[DD-r2SCAN] C [Fd-3m], substitutional vanadium, net magnetization 1 μB (q = 0), 2 μB (q = -1): ε(0/-1) − Ev = 3.05 eV, Ec − ε(0/-1) = 2.54 eV
[DD-PBE0 on HSE06 geometries] wurtzite AlN [P63mc], Sc on Al's site next to interstitial N, charge +2, spin 1/2, about Cs symmetry, nucleus: Al with 4 N at 1.85 to 1.95 Å, 4.49 Å from the atom with the most spin, mean of 2 alike (remark: the isotropic part lacks core polarization): isotropic hyperfine parameter a for ²⁷Al = 2.51 MHz, ²⁷Al anisotropic hyperfine constant b (A∥ = a + 2b) = 0.52 MHz
[DLPNO-CCSD(T)/CBS//B3LYP-D4 plus ωB97M-V/SMD solvation] the aqueous cleavage of the Si-O bond of SiF3-OSiH3 (a cluster model of SiO2) by NH3, 3 further explicit waters, etchant at 1 mol/L, an alternative to the lowest path found, associative path (remark: this method missed its lab check; rough, as a constrained structure stands in for a saddle): Gibbs free energy barrier at 25 °C (largest rise from the reactants or any preceding minimum) = 43.0 kJ/mol
[DFT-HSE06] cubic Y2O3 [Ia-3], Ge on Y's site next to Zr on Y's site, in its lowest form at each charge (remark: the supercell may bias an open shell's anisotropy; not checked against measurements): Fermi level above EV at which the stable charge state changes between -1 and -2, for a hydrostatic volume change of -1.5% = 5.150 eV, Fermi level above EV at which the stable charge state changes between -1 and -2, for a hydrostatic volume change of +1.5% = 5.037 eV, (-1/-2) transition level above the valence band maximum under -2% biaxial (001) in-plane strain, for the lowest-energy orientation = 5.158 eV, (-1/-2) transition level above the valence band maximum under +2% biaxial (001) in-plane strain, for the lowest-energy orientation = 4.956 eV, defect level E(-1/-2) − Ev in the most stable orientation, uniaxially stressed along [110] to -1% strain = 5.102 eV, defect level E(-1/-2) − Ev in the most stable orientation, uniaxially stressed along [110] to +1% strain = 5.083 eV
[r2SCAN+rVV10] HfF4(100), ligand transfer F* + CCl4 → Cl* + CFCl3, which hands Cl to a top Hf atom (originally bonded to 6 F), 1.52 nm² cell: ZPE correction to Ea (from the adsorbed state) = -0.01 eV, ZPE(TS) − ZPE(separated reactants) = 0.02 eV, zero-point energy correction to the pre-reaction adsorption energy = 0.03 eV, zero-point energy correction to the reaction energy, from separated reactants to separated products = 0.02 eV
[RPBE//rev-vdW-DF2] the reaction Ni(CH2CHCH2)2* → Ni(CH2CHCH2)(CH2CHCH)* + H* on Al/Ni-terminated NiAl(110) precovered with 5.3 C2H5 per nm², 0.94 nm² cell (remark: the layer has a lower arrangement that the search missed; the layer rearranges into a higher form than its reference, and a lower one may exist; it binds differently on the clean surface): coverage-induced shift of the transition-state energy from its clean-surface value, both relative to the gas phase = 2.58 eV
[r2SCAN on HSE06 geometries] A-type La2O3, C_O center, charge 0, spin 1, on the O site with 6 La at a mean 2.73 Å, about C2h symmetry, nucleus: O with 4 La at 2.34 to 2.44 Å, 5.08 Å from the atom with the most spin, mean of 2 alike: ¹⁷O quadrupole coupling constant = -0.46 MHz, Voronoi spin population of the atom = 0.006 electrons
[DFT-HSE06] an O vacancy with added N near the interface of amorphous HfO2 on amorphous Al2O3, 0.1 Å into the amorphous Al2O3 from interface 1 (remark: one site in one model; not checked against measurements): binding energy with respect to atomic N (positive = exothermic binding), q = 0 → 0 = 6.48 eV
[r2SCAN ΔSCF] InGaZnO4 [P2/m], Sb_Ga center, Ga and Zn ordered in rows, charge 0, atom: Sb with 5 O at 2.02 to 2.26 Å, part of the defect (remark: such values missed their lab check, which had only other elements): ΔEB(Sb 3d) relative to Sb_Ga (q = +2) = -2.38 eV, initial-state contribution to the Sb 3d core-level shift relative to substitutional Sb on the Ga site in charge state +2 = -2.19 eV, Sb 3d XPS shift due to final-state effects (referenced to antimony substituting for gallium in the +2 charge state) = -0.19 eV
[DFT-r2SCAN] HfN [Fm-3m], under uniaxial tension along [110], all other stress components relaxed (remark: past the first instability in r2SCAN): d(Hf–N) of the most stretched bond at tensile strain ε = 35% = 2.632 Å, d(Hf–N) of the most stretched bond at tensile strain ε = 37.5% = 2.666 Å, d(Hf–N) of the most stretched bond at tensile strain ε = 40% = 2.702 Å, d(Hf–N) of the most stretched bond at tensile strain ε = 42.5% = 2.737 Å, d(Hf–N) of the most stretched bond at tensile strain ε = 45% = 2.774 Å
[ωB97M-V/SMD//B3LYP-D4 with no outer waters] [TeO2F(OH)]²⁻ dissolved in water, singlet seesaw complex: Wiberg index for the tellurium–fluorine bond = 0.26, Wiberg bond index (WBI) of the Te–oxo bond = 0.98, Te–OH Wiberg bond index = 0.48
[PBEsol on r2SCAN geometries] RhAl [Pm-3m], vacancy-assisted Na migration, occupying the Al lattice site, associated with a missing Al atom (remark: not checked against measurements; an upper bound; activation energies built on it missed their lab check): 3D migration barrier = 2.09 eV, highest transition-state energy among the impurity hops, referenced to the ground-state impurity–vacancy complex = 1.64 eV
[DFT-r2SCAN] amorphous In-Ga oxide (In:Ga = 1:1), Ga atom (bonded to 5 O; to 4 O without the defect; 3.14 Å from the defect) at interstitial H (charge -1; as a hydroxyl; nearest metals In at 2.4 Å, Ga at 2.6 Å, In at 2.8 Å, Ga at 3.1 Å and Ga at 3.3 Å) (remark: such values missed their lab check; a learned potential made the glass; metals trap two of the electrons, and in HSE06 such forms are almost never as stable as charge +1): ⁷¹Ga C_Q = 20.5 MHz, quadrupolar asymmetry parameter ηQ = 0.27
[LAK on r2SCAN geometries] a-InGaZnO (In:Ga:Zn = 4:1:1), O atom (bonded to 4 In; 2.59 Å from the defect) at an O vacancy (charge +2; the missing O was bonded to 3 In and 2 Zn; nearest metals In at 2.3 Å, Zn at 2.5 Å, In at 2.5 Å, Zn at 2.5 Å and In at 2.6 Å) (remark: such values missed their lab check; a learned potential made the glass; includes a lasting rearrangement of the glass): electric quadrupole coupling constant C_Q of the O-17 nucleus = 3.58 MHz
[rev-vdW-DF2] reaction Ti(CH3)Cp2* → TiCp2* + CH3* on Si/Ti-terminated Ti5Si3(0001) (remark: this method missed its lab check; the program warned about an electronic state; an adsorbate's ring lies on the surface, and has nearly left its metal): energy barrier for the surface reaction from the adsorbed initial state = 0.62 eV
[binary-encounter-Bethe (BEB) theory on G0W0 levels//ωB97X-D3(BJ)] gaseous CoOI, name: iodooxocobalt (remark: not checked against measurements): total ionisation cross section σ_ion for 70 eV electrons = 9.98 Å², total ionisation cross section σ_ion for 100 eV electrons = 9.72 Å², total ionisation cross section σ_ion for 200 eV electrons = 7.98 Å², total ionisation cross section σ_ion for 500 eV electrons = 4.96 Å², total ionisation cross section σ_ion for 1000 eV electrons = 3.10 Å²